Calculated properties

We ran r2SCAN on tetragonal Mn2Co4Ga2C [I4/mmm] and found that its Co NQCC (absolute value) is 35.2 MHz, its highest pure quadrupole resonance frequency of cobalt is 7.20 MHz, its principal EFG component V_zz at the Ga site is 1.77 ×10²¹ V/m², its asymmetry parameter η of the Ga EFG tensor is 0.00, its Ga NQCC (absolute value) is 7.30 MHz and its highest pure quadrupole resonance frequency of gallium is 3.65 MHz.

When trigonal RbAgZrBr6 [P-31c] is calculated with r2SCAN+rVV10, the Br NQCC (absolute value) is 94.1 MHz and the highest pure quadrupole resonance frequency of bromine is 48.8 MHz.

When hexagonal LaHfGe3 [P63/mmc] is calculated with r2SCAN, the Hf NQCC (absolute value) is 954 MHz, the highest pure quadrupole resonance frequency of hafnium is 204 MHz, the principal EFG component V_zz at the Ge site is -4.58 ×10²¹ V/m², the asymmetry parameter η of the Ge EFG tensor is 0.32, the Ge NQCC (absolute value) is 21.7 MHz and the highest pure quadrupole resonance frequency of germanium is 3.58 MHz.

When tetragonal Ti2PdZn [I4/mmm] is calculated with r2SCAN, the Pd NQCC (absolute value) is 122 MHz, the highest pure quadrupole resonance frequency of palladium is 36.5 MHz, the principal EFG component V_zz at the Zn site is -4.21 ×10²¹ V/m², the asymmetry parameter η of the Zn EFG tensor is 0.00, the Zn NQCC (absolute value) is 12.4 MHz and the highest pure quadrupole resonance frequency of zinc is 3.73 MHz.

When trigonal InGaSeS [P3m1] is calculated with r2SCAN+rVV10, the Ga NQCC (absolute value) is 27.4 MHz, the highest pure quadrupole resonance frequency of gallium is 13.7 MHz, the principal EFG component V_zz at the Se site is 2.33 ×10²¹ V/m², the asymmetry parameter η of the Se EFG tensor is 0.00, the principal EFG component V_zz at the S site is -9.84 ×10²¹ V/m² and the asymmetry parameter η of the S EFG tensor is 0.00.

We ran r2SCAN on tetragonal Sr2Pd3CuGe4 [P-4m2] and found that its Cu NQCC (absolute value) is 3.61 MHz and its highest pure quadrupole resonance frequency of copper is 1.80 MHz.

We ran r2SCAN on tetragonal Sr2Pt4Ga3Bi [P-4m2] and found that its Bi NQCC (absolute value) is 291 MHz and its highest pure quadrupole resonance frequency of bismuth is 48.5 MHz.

When tetragonal NaCmNb4O12 [I4/mmm] is calculated with r2SCAN, the Nb NQCC (absolute value) is 27.1 MHz and the highest pure quadrupole resonance frequency of niobium is 4.44 MHz.

We ran r2SCAN on monoclinic MgZnAl3 [P21/m] and found that its Zn NQCC (absolute value) is 10.3 MHz and its highest pure quadrupole resonance frequency of zinc is 2.78 MHz.

We ran r2SCAN+rVV10 on TlZnScCl6 [P-31c] and found that its Cl NQCC (absolute value) is 13.2 MHz and its highest pure quadrupole resonance frequency of chlorine is 6.73 MHz.

When tetragonal LaRuAl5 [P4/mmm] is calculated with r2SCAN, the Ru NQCC (absolute value) is 23.2 MHz and the highest pure quadrupole resonance frequency of ruthenium is 6.97 MHz.

We ran r2SCAN on Sc2NbRu3 [Cmmm] and found that its Nb NQCC (absolute value) is 19.0 MHz and its highest pure quadrupole resonance frequency of niobium is 3.14 MHz.